Computed values

* HfSn6Te8 in R-3, (0001) surface: r²SCAN+rVV10 ionization energy 5.24 eV
* tetragonal HgMgSe<sub>4</sub>Zn<sub>2</sub> in I-42m, tetragonal, (102) face: r²SCAN+rVV10 ionization energy 6.00 eV
* trigonal CeHf<sub>5</sub>O<sub>36</sub>Sr<sub>24</sub> in P-3, trigonal, (11-20) face: r²SCAN ionization energy 4.02 eV
* cubic Al<sub>2</sub>Mn<sub>3</sub>O<sub>12</sub>Si<sub>3</sub> in Ia-3d, cubic, (110) face: r²SCAN+U ionization energy 5.16 eV
* cubic lead(II) titanate, (100) face: r²SCAN ionization energy 5.60 eV; vs observed: PbTiO3 (P4mm): ionisation energy = 6.9 eV (valence band maximum relative to vacuum)
* rhombohedral magnesium fluosilicate in R-3, rhombohedral, (01-12) face: r²SCAN+rVV10 ionization energy 10.15 eV
* rhombohedral strontium orthoborate in R-3c, rhombohedral, (0001) face: r²SCAN+rVV10 ionization energy 4.78 eV
* monoclinic Ni<sub>4</sub>O<sub>5</sub>Zn in C2/m, monoclinic, (31-2) face: r²SCAN ionization energy 4.79 eV
* tetragonal Cd<sub>4</sub>HgTe<sub>5</sub> in I-4, tetragonal, (210) face: r²SCAN+rVV10 ionization energy 5.41 eV
* alpha-sodium aluminum dioxide, (10-14) face: r²SCAN ionization energy 5.40 eV
* orthorhombic Ag<sub>2</sub>SSe<sub>2</sub>Si in Cmc2<sub>1</sub>, orthorhombic, (100) face: r²SCAN+rVV10 ionization energy 5.74 eV
* Al2SiTe in I-42d, (110) surface: r²SCAN+rVV10 ionization energy 5.14 eV
* Ba2VN3 in Cmce, (010) surface: r²SCAN ionization energy 1.97 eV
* tetragonal GeS<sub>4</sub>Si in I-4, tetragonal, (100) face: r²SCAN+rVV10 ionization energy 6.36 eV
* monoclinic As<sub>2</sub>BaO<sub>8</sub>Zr in C2/m, monoclinic, (101) face: r²SCAN ionization energy 7.18 eV
* Ca2BN2F in Pnma, (210) surface: r²SCAN ionization energy 4.34 eV